At the rev-vdW-DF2 level, a B(i)[0] center in Mg4YPt2 [P42/mnm] (28-atom cell, chemical potentials of the pure elements) (remark: doubtful: it includes the strain energy of another functional's geometry) shows a formation enthalpy of 0.94 eV.
According to LDA, In3AlGa2P6 [Cm] has a CBM effective mass of 0.09 m_0.
According to PBEsol, the ZrTiAs2(11-20) surface [R3m] (5.5 Å slab) has a surface energy γ of 1.57 J m-2.
According to r²SCAN, the W2IrRh(110) surface [P4/mmm] (5.8 Å slab) has an average nearest-neighbour interatomic distance of 2.684 angstrom, a separation of the film's two opposite outermost atomic planes of 3.757 angstrom and a shortest nearest-neighbor distance of 2.671 angstrom.
At the r²SCAN+D3(BJ) level, an ultrathin sheet of rhodium bromide (RhBr3) [C2/m] (4-layer stack) shows a CBM effective mass of 1.95 m_0.
According to HSE06, the BaLaPd2P2(11-20) surface [P-3m1] (4.2 Å slab) has an E_vac − E_F of 3.10 eV.
At the MS1 level, Ga2Al2S2TeSe3 [P1] shows an orientationally averaged effective hole mass (harmonic average) of 0.563 m_0.
At the HSE06 level, the PdAu4Ag3(100) surface [I4/mmm] (6.1 Å slab) shows an E_vac − E_F of 4.64 eV.